Computed values

Compound, Space group, Case, Functional, Remark, E_form (EF at midgap) [eV]
calcite-type scandium orthoborate, -, "B_i defect, at the allowed chemical potentials that minimize its formation energy", r²SCAN with HSE06 band edges, -, 1.63
BaGeSi3O9, P-6c2, "Si_Ge defect, at the allowed chemical potentials that minimize its formation energy", r²SCAN with HSE06 band edges, -, 0.21
Bi25GaO39, P1, "Pb_Bi defect, 1a site at x = 0.25, y = 0.07, z = 0.58, growth conditions giving the lowest defect formation energy", r²SCAN with HSE06 band edges, further charges may be stable, 0.19
kermesite (antimony oxysulfide), -, "vanadium on the antimony site, most favourable growth environment for this defect, position 2i, (x, y, z) = (0.04, 0.67, 0.13)", r²SCAN+rVV10 with HSE06 band edges, further charges may be stable, 1.46
BaSr2O3, P-3m1, "La_Ba defect, at the allowed chemical potentials that minimize its formation energy", r²SCAN with HSE06 band edges, further charges may be stable, -1.57
barium metaniobate, Pbam, "F_O defect, 4g (0.09, 0.35, 0), in the defect's most favourable growth limit", r²SCAN with HSE06 band edges, further charges may be stable, -1.26
InNbO4, P2/c, "interstitial In, in the growth that favours it most", r²SCAN with HSE06 band edges, further charges may be stable, 0.63
AgZnInSe3, Cm, "Mn_Zn defect, at the allowed chemical potentials that minimize its formation energy", r²SCAN+rVV10 with HSE06 band edges, -, 0.08
Ba3AlF9, Pnma, "La on Ba's site, site 4c at 0.05 0.25 0.1, in the growth that favours it most", r²SCAN with HSE06 band edges, further charges may be stable, -1.47
Ba3Ti2O7, Fmm2, "La_Ba defect, 4a site at x = 0, y = 0, z = 0, growth conditions giving the lowest defect formation energy", r²SCAN with HSE06 band edges, further charges may be stable, -1.46
CaF2, Pnma, "interstitial F, in the growth that favours it most", r²SCAN with HSE06 band edges, -, 0.00
rhombohedral AgBiSe2, R-3m, "Ag on Bi's site, in the growth that favours it most", r²SCAN with HSE06 band edges, further charges may be stable, 0.22
Ba2ScO3F, I4mm, "S_F defect, at the allowed chemical potentials that minimize its formation energy", r²SCAN with HSE06 band edges, -, 1.08
cubic Hf3N4, I-43d, "Zr on Hf's site, in equilibrium with the phases into which the crystal would decompose", r²SCAN with HSE06 band edges, -, 0.58
ZnMoTeO6, P2_12_12, "V_Mo defect, at the allowed chemical potentials that minimize its formation energy", r²SCAN+rVV10 with HSE06 band edges, -, 4.43
Ba2Hf3O8, C2/m, "Ba_Hf defect, 4h position, fractional coordinates 0, 0.26, 0.5, optimal growth conditions for forming this defect", r²SCAN with HSE06 band edges, -, 1.84
post-aragonite barium carbonate, -, "S_O defect, site 4e, (x, y, z) = (0.25, 0.55, 0.63), μ limit with the lowest defect E_form", r²SCAN with HSE06 band edges, further charges may be stable, 1.39
Mg2SiO4, Cmc21, "P on Si's site, in the growth that favours it most", r²SCAN with HSE06 band edges, -, 1.63
cubic strontium titanium trioxide, Pm-3m, "Ti_Sr defect, at the allowed chemical potentials that minimize its formation energy", r²SCAN with HSE06 band edges, "further charges may be stable; The perfect crystal gains by a distortion that a defect or a carrier set off in another calculation, so it is probably unstable at 0 K, and these numbers are for the undistorted form", -1.30
silver(I) permanganate, P2_1/c, "Cd_Ag defect, equilibrated with the crystal's decomposition phases", r²SCAN with HSE06 band edges, further charges may be stable, 0.46
L-antimony(III) oxide fluoride, -, "F_O defect, at the allowed chemical potentials that minimize its formation energy", r²SCAN+rVV10 with HSE06 band edges, -, 0.64
zinc-blende Ge0.5Si0.5, -, "Gd_Si defect, at the allowed chemical potentials that minimize its formation energy", r²SCAN with HSE06 band edges, -, 3.83
cadmium monoxide, Fm-3m, "S_O defect, at the allowed chemical potentials that minimize its formation energy", r²SCAN with HSE06 band edges, further charges may be stable, 1.11
K6Si2O7, P2_1/c, "Ba_K defect, site 4e, (x, y, z) = (0.29, 0.53, 0.05), μ limit with the lowest defect E_form", r²SCAN with HSE06 band edges, further charges may be stable, -0.61
Cd4OS3, Pmn2_1, "V_O defect, at the allowed chemical potentials that minimize its formation energy", r²SCAN with HSE06 band edges, further charges may be stable, 0.35
SrTiN2, P4/nmm, "Nb_Ti defect, at the allowed chemical potentials that minimize its formation energy", r²SCAN with HSE06 band edges, further charges may be stable, -0.86
Li4WO5, P-1, "Cl_O defect, most favourable growth environment for this defect, position 2i, (x, y, z) = (0.28, 0.01, 0.25)", r²SCAN with HSE06 band edges, further charges may be stable, 0.69
ZnRh2Se4, Fd-3m, "Mn_Rh defect, at the allowed chemical potentials that minimize its formation energy", r²SCAN with HSE06 band edges, -, 0.53
m-zirconium(IV) oxide, -, "Nb_Zr defect, at the allowed chemical potentials that minimize its formation energy", r²SCAN with HSE06 band edges, -, -0.87
Ba3Al(BO3)3, R-3, "La_Ba defect, at the allowed chemical potentials that minimize its formation energy", r²SCAN with HSE06 band edges, further charges may be stable, 0.23
titanite (calcium titanosilicate), C2/c, "Al_Ti defect, at the allowed chemical potentials that minimize its formation energy", r²SCAN with HSE06 band edges, -, 0.48
Sr3SbBO3, P6_3/mmc, "N_O defect, at the allowed chemical potentials that minimize its formation energy", r²SCAN with HSE06 band edges, further charges may be stable, 0.77